First-principles data

Within r²SCAN, PtIn2 on BAs(001) is found to have a specific interface energy γ_i of 0.69 J m⁻².
The Mössbauer signal from 197Au nuclei in Al₂Au₂AgCa (space group P3̄m1, #164) was studied in r²SCAN, where its Au Mössbauer ΔE_Q equals 1.29 mm/s, its EFG tensor eigenvalue V_zz for Au equals 12.1 ×10²¹ V/m² and its quadrupole asymmetry parameter for gold equals 0.00.
Within r²SCAN, Pt₂Ni (space group I4/mmm, #139) is found to have a color coordinate a* of -1.
Fe2Pt3Au (space group P4/mmm) was studied in r²SCAN, where its EFG tensor eigenvalue V_zz for Au equals 1.91 ×10²¹ V/m², its quadrupole asymmetry parameter for gold equals 0.00, its absolute value of eQV_zz/h at the gold nucleus equals 25.3 MHz and its frequency of the uppermost Au NQR line equals 12.6 MHz.